Computed values

HgCuAgGeSe4 (No. 82), substitutional cadmium on the mercury site (CdHg), 1 of 4 replaced by r2SCAN+rVV10+SOC (remark: doubtful: it includes the strain energy of another functional's geometry) -> substitution energy -0.88 eV
CoSb2-type IrN2, substitutional ruthenium on the iridium site (RuIr), 1 of 12 replaced by DFT-PBEsol (remark: doubtful: the cell isn't fully relaxed) -> substitution energy 0.06 eV